DFT results

compound; space group; functional; CIE 1976 lightness; color coordinate a*; CIELAB b*; CIELAB chroma C*
YRh2Ir3; P6/mmm; DFT-r2SCAN; 85; -2; 5; 5
Y2Au3Al4Ge; P-4m2; DFT-r2SCAN; 77; -2; -1; 2
Zr3PtO; Cmcm; DFT-r2SCAN; 80; -2; 3; 3
Ni6SnSb; P4/mmm; DFT-r2SCAN; 82; 1; 11; 12